First-principles data

rearranged amorphous Si3N4 with NH2 and NH groups, recoil ejection of Si(NH2) from the surface, kick along the outward normal to the group Si(NH2) as a whole, which has 3 Si-N bonds to the surface and whose Si lies 2.25 Å below the highest atom, 1.16 nm² cell at 0 K, one trajectory after a recoil of 15.18 eV, the departing fragment being the kicked atoms with any ligands that hung on them, less any that have broken away; r²SCAN molecular dynamics (remark: a learned potential made the glass); retarding force on the leaving fragment at 6.63 fs: 8.65 eV/Å; retarding force on the leaving fragment at 14.79 fs: 9.73 eV/Å; retarding force on the leaving fragment at 24.56 fs: 7.07 eV/Å; retarding force on the leaving fragment at 43.01 fs: 0.87 eV/Å; retarding force on the leaving fragment at 70.24 fs: -0.82 eV/Å; retarding force on the leaving fragment at 97.23 fs: 2.50 eV/Å
amorphous HfO2 bearing 6.7 surface OH per nm², recoil ejection of Hf from the surface, kick along the outward normal to the Hf atom, which has 7 Hf-O bonds to the surface and lies 4.27 Å below the highest atom, 1.19 nm² cell at 0 K, one trajectory after a recoil of 27.55 eV, the departing fragment being the kicked atoms with any ligands that hung on them, less any that have broken away; r²SCAN molecular dynamics (remark: a learned potential made the glass); retarding force on the leaving fragment at 221.8 fs: 0.97 eV/Å; retarding force on the leaving fragment at 248.8 fs: 2.30 eV/Å